When the reaction Zr(CH3)* + F* + CH4(g) → Zr(CH3)2* + HF(g) at a top Zr atom (originally bonded to already come out onto the surface, 6.4 Å from its site, and has 6 F) on F-terminated m-ZrO$_{2}$(-111) (18.0 F nm⁻²) (in a rebuilt form of the surface, 1.33 nm² cell) is calculated with ωB97M-V//r2SCAN+rVV10 (remark: not checked against measurements; includes a rearrangement of the surface; the surface has many rebuilt forms, and lower ones may exist; the surface is metastable, as it has a lower form), the reaction energy of the ligand's uptake is 2.70 eV.
We ran RPBE//r2SCAN+rVV10 on the reaction Ga* + F* + Hhfac(g) → Ga(hfac)* + HF(g) at a top Ga atom (originally bonded to 3 F and 2 O) on surface-fluorinated β-Ga$_{2}$O$_{3}$(010), 11.6 F nm⁻² (1.37 nm² cell) (remark: not checked against measurements; a state may be metastable; the surface is metastable, as it has a lower form) and found that its reaction energy of the ligand's uptake is 0.51 eV.
When the reaction Li(CO)* + CO(g) → Li(CO)2* at a top Li atom (originally bonded to 5 F) on LiF(100) (1.18 nm² cell) is calculated with ωB97M-V//r2SCAN+rVV10 (remark: not checked against measurements; a state may be metastable), the reaction energy of the ligand's uptake is 1.63 eV.
When the reaction Ga* + F* + H(Me2amd)(g) → Ga(Me2amd)* + HF(g) (Me2amd = N,N'-dimethylacetamidinate) at a top Ga atom (originally bonded to 5 F) on 5-fold site on the GaF$_{3}$(01-12) surface (2.01 nm² cell) is calculated with ωB97M-V//r2SCAN+rVV10 (remark: not checked against measurements), the reaction energy of the ligand's uptake is -1.61 eV.
When the reaction Al(CH3)2* + F* + Al(CH3)3(g) → Al(CH3)3* + AlF(CH3)2(g) at a top Al atom (originally bonded to 2 O and 2 F) on amorphous Al$_{2}$O$_{3}$ with 7.2 F/nm² (1.11 nm² cell) is calculated with ωB97M-V//r2SCAN+rVV10 (remark: not checked against measurements; a state may be metastable; one patch of a glass that a learned potential made; the surface is metastable, as it has a lower form), the reaction energy of the ligand's uptake is 1.11 eV.
When the reaction Mn* + PMe3(g) → Mn(PMe3)* at a top Mn atom (originally bonded to 5 Cl) on MnCl2(10-14) (1.58 nm² cell) is calculated with r2SCAN+rVV10 (remark: not checked against measurements), the reaction energy of the ligand's uptake is -1.26 eV.
We ran ωB97M-V//r2SCAN+rVV10 on the reaction Si* + F* + CH4(g) → Si(CH3)* + HF(g) at a top Si atom (originally bonded to 3 O and 1 F) on α-cristobalite SiO$_{2}$(101), θ(F) = 4.9 nm⁻² (1.63 nm² cell) (remark: not checked against measurements) and found that its reaction energy of the ligand's uptake is 1.35 eV.
When the reaction Ni(SMe2)* + SMe2(g) → Ni(SMe2)2* at a top Ni atom (originally bonded to 5 Cl) on NiCl$_{2}$ (10-14) (1.44 nm² cell) is calculated with HSE06-D3(BJ)//r2SCAN+rVV10 (remark: not checked against measurements), the reaction energy of the ligand's uptake is -0.56 eV.
We ran r2SCAN+rVV10 on the reaction Al(acac)* + F* + Hacac(g) → Al(acac)2* + HF(g) at a top Al atom (originally bonded to 5 F) on α-AlF$_{3}$(11-20) surface (1.39 nm² cell) (remark: not checked against measurements; a state may be metastable) and found that its reaction energy of the ligand's uptake is -0.37 eV.
We ran r2SCAN+rVV10 on the reaction Ni* + CH3OH(g) → Ni(OCH3)* + H* (on O) at a top Ni atom (originally bonded to 5 O) on clean NiO(100) slab (1.38 nm² cell) (remark: not checked against measurements) and found that its reaction energy of the ligand's uptake is 0.29 eV.
We ran r2SCAN+rVV10 on the reaction HfH* + F* + SiH4(g) → HfH2* + SiH3F(g) at a top Hf atom (originally bonded to 6 F) on amorphous HfF$_{4}$ (a-HfF$_{4}$) (1.39 nm² cell) (remark: not checked against measurements; one site of one small amorphous model) and found that its reaction energy of the ligand's uptake is 0.75 eV.
When the reaction Cr* + Hacac(g) → Cr(acac)* + H* (on O) at a top Cr atom (originally bonded to 5 O) on clean Cr$_{2}$O$_{3}$(01-12) slab (1.32 nm² cell) is calculated with rev-vdW-DF2//r2SCAN+rVV10 (remark: not checked against measurements), the reaction energy of the ligand's uptake is -2.11 eV.